First-principles data

Calculations on H atom loss from gaseous Ge2H4 to form GeH2GeH (parent molecule: digermene) with ωB97M-V//ωB97X-D3(BJ) (remark: not checked against measurements) yield a dissociation energy at 0 K of 2.71 eV. With GGA-PBEsol, we obtain for Ru interstitial at a prismatic ⟨a⟩ edge dislocation in Ru (ruthenium) (P63/mmc) (Burgers vector 1/3⟨11-20⟩, line along [0001], glide plane (1-100), one defect per 8.5 Å of line) a lowest-energy site to core center distance of 1.7 Å and an excess Voronoi volume of its most stable site in the clean dislocation core of 10.8 %.